1. GaPtTi₄ (#97): PET-OMAD-S (machine-learned potential) lowest optical phonon at the zone centre (negative if imaginary) 75.08 cm⁻¹